{"compound": "Ba2SrSb2 (10-11)", "space_group": "P-3m1", "system": "12.3 Å film", "method": "DFT (PBEsol)", "ionization energy [eV]": 2.75}
{"compound": "MgHg2Se3 (100)", "space_group": "Imm2", "system": "10.8 Å film", "method": "HSEsol", "ionization energy [eV]": 6.16}
{"compound": "VPtSSe3", "space_group": "Cm", "system": "sheet, 1 layer", "method": "r2SCAN+D3(BJ)", "remark": "doubtful", "ionization energy [eV]": 5.62}
{"compound": "Cs2NiCl5 (100)", "space_group": "I4mm", "system": "14.4 Å film", "method": "DFT (PBEsol)", "ionization energy [eV]": 6.12}
{"compound": "ScSH (11-20)", "space_group": "P-6m2", "system": "6.9 Å film", "method": "hybrid DFT (HSE06)", "ionization energy [eV]": 5.85}
{"compound": "LuO2 (010)", "space_group": "C2/m", "system": "7.1 Å film", "method": "r2SCAN+SOC", "ionization energy [eV]": 4.53}
{"compound": "RbKBrI (110)", "space_group": "P4/mmm", "system": "13.8 Å film", "method": "DFT (PBEsol)", "ionization energy [eV]": 5.79}
{"compound": "CaPS3", "system": "Ge_P in a sheet, 1 in 6", "method": "DFT (PBEsol)", "remark": "doubtful: the cell's symmetry or starting geometry may have kept it from a lower structure", "ionization energy [eV]": 6.83}